crystal, case, functional, remark, result
bare Ru(0001), "reaction HfCp(OMe)3 → Hf(C5H5)(OMe)2* + OMe* (HfCp(OMe)3 = (cyclopentadienyl)trimethoxohafnium) at a full inhibitor layer of (dimethylamino)trimethylsilane (bound by SiMe3(NMe2) → SiC5H14N* + ½ H2; 1.9 per nm²), 1.57 nm² cell, gas at 10 Pa", transition-state theory on optB88-vdW//r²SCAN+rVV10, "not checked against measurements; from a constrained structure, not a true saddle; the inhibitors move aside, over an unknown barrier; the product can fall back, so it assumes a further step that takes 1 s; with estimated vibrations", "log10 of the net turnover frequency in s⁻¹ at 150 °C, neglecting competing reactions -14.9; log10 of the net turnover frequency in s⁻¹ at 250 °C, neglecting competing reactions -15.8; log10 of the net turnover frequency in s⁻¹ at 350 °C, neglecting competing reactions -16.4"
a-Si3N4 with 4.3 NH2/nm² and 4.3 NH/nm², "reaction N-H* + MoCl5 → N-MoCl4* + HCl at a full inhibitor layer of acetic acid (bound by AcOH + NH2* → C2H3O2* + NH3; 4.3 per nm²), 1.16 nm² cell, gas at 10 Pa", transition-state theory on optB88-vdW//r²SCAN+rVV10, "not checked against measurements; a higher saddle may lie on the way; from a constrained structure, not a true saddle; its edge-sharing tetrahedra may be unusually reactive; one patch of a glass that a learned potential made; the by-product is still bonded; the slab has a lower form; with estimated vibrations", "log10 of the net turnover frequency in s⁻¹ at 250 °C, neglecting competing reactions 1.6; log10 of the net turnover frequency in s⁻¹ at 400 °C, neglecting competing reactions 0.8; log10 of the net turnover frequency in s⁻¹ at 550 °C, neglecting competing reactions 0.3"